Computed values

trigonal BaSb2O6(10-11) on top of cubic Si(110), lattice match 2 was studied in r2SCAN+rVV10 with HSE06 band edges, where its valence band lineup (BaSb2O6 measured from Si) equals -3.72 eV and its conduction band lineup (BaSb2O6 measured from Si) equals 0.0273 eV. cubic InP(110) on top of orthorhombic KAuO2(010), lattice match 2 was studied in r2SCAN+rVV10 with HSE06 band edges, where its valence band lineup (InP measured from KAuO2) equals -0.502 eV and its conduction band lineup (InP measured from KAuO2) equals -2.02 eV. Within r2SCAN+rVV10 with HSE06 band edges, cubic MgAl2O4(100) on top of orthorhombic InGaN2(100) [wurtzite (11-20)] is found to have a valence band lineup (MgAl2O4 measured from InGaN2) of -2.56 eV and a conduction band lineup (MgAl2O4 measured from InGaN2) of 3.11 eV. Within r2SCAN+rVV10 with HSE06 band edges, tetragonal Pb2ZrTiO6(100) [perovskite (110)] on top of tetragonal ZnCN2(100) is found to have a valence band lineup (Pb2ZrTiO6 measured from ZnCN2) of 1.11 eV. Within r2SCAN+rVV10 with HSE06 band edges, cubic Cu3TaS4(110) on top of orthorhombic Sb2Se3(101) is found to have a valence band lineup (Cu3TaS4 measured from Sb2Se3) of 0.147 eV and a conduction band lineup (Cu3TaS4 measured from Sb2Se3) of 1.65 eV. Within r2SCAN+rVV10 with HSE06 band edges, B3 BeTe(110) on top of monoclinic Ag2SiS3(001) is found to have a valence band lineup (BeTe measured from Ag2SiS3) of 0.321 eV and a conduction band lineup (BeTe measured from Ag2SiS3) of 0.197 eV. Within r2SCAN+rVV10 with HSE06 band edges, Pna21 CdP2(100) on Fd-3m Si(110), fit 2 is found to have a valence band lineup (CdP2 measured from Si) of -0.524 eV and a conduction band lineup (CdP2 measured from Si) of 0.478 eV. orthorhombic Ca2Si(011) on top of cubic Xe(110) was studied in r2SCAN+rVV10 with HSE06 band edges, where its valence band lineup (Ca2Si measured from Xe) equals 5.88 eV and its conduction band lineup (Ca2Si measured from Xe) equals -0.418 eV.